crystal & symmetry & case & method & remark & result \\
\hline
Ni$_{2}$Co$_{7}$ & No. 71 & (100) in-plane biaxial strain of +2% & MEAM (force field) & - & ΔE vs. the undeformed cell 9.313 meV per atom; average of the two in-plane principal stresses (tension taken as positive) 6.612 GPa \\
HfSi$_{5}$N$_{8}$ & No. 82 & (001) in-plane biaxial strain of +3% & GFN1-xTB (tight binding) & - & ΔE vs. the undeformed cell 14.08 meV per atom; average of the two in-plane principal stresses (tension taken as positive) 6.773 GPa \\
Ca$_{2}$ZnSb$_{2}$ & No. 12 & (010) in-plane biaxial strain of +1% & r²SCAN & - & ΔE vs. the undeformed cell 1.378 meV per atom; average of the two in-plane principal stresses (tension taken as positive) 0.831 GPa \\
SrHOF & No. 186 & +4.5% [1$\bar{1}$00]/[11$\bar{2}$0] shear strain & PET-OMat-S (machine-learned potential) & - & ΔE vs. the undeformed cell 1.768 meV per atom; tangential stress 0.870 GPa \\
CuAl$_{8}$ & No. 139 & (001) in-plane biaxial strain of -1% & EAM (force field) & - & ΔE vs. the undeformed cell 1.095 meV per atom; average of the two in-plane principal stresses (tension taken as positive) -1.210 GPa \\
zinc-blende mercuric selenide & - & +1.2% [110]/[001] shear strain & Stillinger-Weber (force field) & - & ΔE vs. the undeformed cell 0.288 meV per atom; tangential stress 0.273 GPa \\
Sr2CoWO6 & Fm-3m & +1.6% biaxial strain in the (001) plane, other dimensions held & PET-OMat-S (machine-learned potential) & - & ΔE vs. the undeformed cell 5.560 meV per atom; average of the two in-plane principal stresses (tension taken as positive) 4.192 GPa \\
CuAu-ordered copper indium sulfide & - & -0.5% axial strain in the [110] direction & GGA-PBEsol & - & ΔE vs. the undeformed cell 0.077 meV per atom; uniaxial stress (tension positive) -0.202 GPa \\
In$_{3}$Sc$_{2}$N$_{5}$ & No. 12 & +2% axial strain in the [001] direction & PET-OMAD-S (machine-learned potential) & - & ΔE vs. the undeformed cell 4.462 meV per atom; uniaxial stress (tension positive) 5.966 GPa \\
Cu$_{2}$ZnCdGa$_{2}$S$_{6}$ & No. 1 & (001) in-plane biaxial strain of +2.4% & GGA-PBEsol & doubtful: two programs disagree under PBEsol & ΔE vs. the undeformed cell 10.48 meV per atom \\
FeIr$_{3}$Ga$_{2}$ & No. 123 & (110) in-plane biaxial strain of +1% & SevenNet-0 (machine-learned potential) & - & ΔE vs. the undeformed cell 2.187 meV per atom; average of the two in-plane principal stresses (tension taken as positive) 2.417 GPa \\
Cu$_{2}$ZnGaTe$_{4}$ & No. 82 & +0.5% axial strain in the [100] direction & SevenNet-l3i5 (machine-learned potential) & - & ΔE vs. the undeformed cell 0.104 meV per atom; uniaxial stress (tension positive) 0.240 GPa \\
distrontium cuprate & No. 71 & (100) in-plane biaxial strain of +1.5% & SevenNet-0 (machine-learned potential) & - & ΔE vs. the undeformed cell 4.665 meV per atom; average of the two in-plane principal stresses (tension taken as positive) 3.259 GPa \\
MgSnP$_{2}$O$_{8}$ & No. 12 & under biaxial strain of +1% in the (010) plane, other dimensions fixed & MACE-MPA-0 (machine-learned potential) & - & ΔE vs. the undeformed cell 1.124 meV per atom; average of the two in-plane principal stresses (tension taken as positive) 1.476 GPa \\
AgSe$_{2}$O$_{5}$ & No. 15 & (001) in-plane biaxial strain of -4.5% & SevenNet-l3i5+D3(BJ) (machine-learned potential) & - & ΔE vs. the undeformed cell 9.505 meV per atom; average of the two in-plane principal stresses (tension taken as positive) -2.281 GPa \\
wurtzite AlP & P63mc & -0.75% biaxial strain in the (0001) plane & GFN1-xTB (tight binding) & - & ΔE vs. the undeformed cell 1.181 meV per atom; average of the two in-plane principal stresses (tension taken as positive) -1.203 GPa \\